Computed values

Task: estimate the DFT-HSE06 result for As substituting for Cu in L12 PdCu3 (Pm-3m) (1 in 24).
Answer: electronic density of states near the Fermi level (within about 0.4 eV) 0.206 states/eV per atom